First-principles data

a-SiO$_{2}$ (4.1 OH/nm²), reaction O-H* + Ta(NMe2)5 → O-Ta(NMe2)4* + HNMe2 (Ta(NMe2)5 = pentakis(dimethylamido)tantalum) at a full inhibitor layer of bis(dimethylamino)dimethylsilane (bound by SiMe2(NMe2)2 + H* → SiC4H12N* + C2H7N; 2.1 per nm²), less one molecule per cell,, 1.45 nm² surface unit cell / r2SCAN+rVV10 (remark: one patch of a glass that a learned potential made; the reference layer relaxed to a lower form; the slab has a lower form) / transition-state Bader charge of the reacting O atom: -1.54 e / transition-state Bader charge of the reacting H atom: 0.59 e / transition-state Bader charge of the reacting Ta atom: 2.62 e / transition-state Bader charge of the reacting N atom: -1.21 e